Simulation summary

Compound  Space group  Theory  Volume [Å³/atom]
W3SiGe5  C2  DFT (r2SCAN)  14.8